First-principles data

tetragonal Y₂Sc₄GaN₇ (I4mm, #107), at the lattice parameters of Y₂Sc₄InN₇ | r2SCAN | theoretical smallest direct gap: 0.633 eV
tetragonal Ba₂La₂MnO₆ (I4/mmm, #139), -1.5% [110] uniaxial strain, lateral dimensions fixed | MACE-MPA-0 (machine-learned potential) | strain-induced change in total energy: 1.778 meV/atom | axial stress under uniaxial loading (tensile positive): -2.211 GPa
tetragonal Ba₃TaTi₂O₉ (P4/mmm, #123) | PBEsol (remark: doubtful: it includes the strain energy of another functional's geometry) | heat of formation: -3.17 eV per atom
Mn7Co (Cmmm) | MACE-MPA-0 (machine-learned potential) | bulk modulus B0: 88 GPa
monoclinic MgZn₃O₄ (Cm, #8), uniaxially strained by +3% along [001] | rigid-ion Morse (force field) | strain-induced change in total energy: 3.154 meV/atom | axial stress under uniaxial loading (tensile positive): 2.924 GPa
cubic SrB₆ (Pm3̄m, #221) | vdW-DF-C09 | lowest ω_opt(Γ) (< 0 if imaginary): 168.7 cm^-1
orthorhombic CaMgAsI (Pmm2, #25) | GW (G0W0 from PBE) | theoretical smallest direct gap: 2.341 eV
orthorhombic SnSiO₄ (C222₁, #20), -1% isotropic strain within the (001) plane | PBEsol | maximum first-shell bond length around oxygen: 1.646 Å | out-of-plane strain ε⊥ for the (001) orientation: 0.350 %
rhombohedral HfSi₄CGe₄ (R3m, #160), under 5 GPa | PBEsol | volume per atom: 17.5 Å³ per atom
Hf2Zr4CO5 (P3m1), on the lattice of Hf2Zr4CN5 | PBEsol | mean density of states in a window of roughly ±0.4 eV centred on EF: 0.404 states/eV per atom
Mg2ZrHfS6 (R3) | PET-OMat-S (machine-learned potential) | bulk modulus B0: 72 GPa
Ta2Ag (I4/mcm) | PBE | density: 14.23 g cm⁻³ | mean NN distance: 2.679 Å | cell parameter a: 6.561 Å | lattice constant c: 5.095 Å | average distance from the Ag site to its 10 nearest neighbors: 2.758 Å